fourfold-coordinated vacancy in HfO2 at Δμ(O) = −2.1 eV
functional: VASP (HSE06 single points, Freysoldt)
remark: Fermi level 2 eV below the conduction edge
energy of formation: 4.45 eV

fourfold F beside Ti in Y2O3 at Δμ(O) = −4.5 eV
functional: HSE06
remark: Fermi level 2 eV below the conduction edge
energy of formation: -1.71 eV

fourfold-coordinated vacancy in ZrO2 at Δμ(O) = −1.7 eV
functional: HSE06
remark: Fermi level 2 eV below the conduction edge
energy of formation: 4.27 eV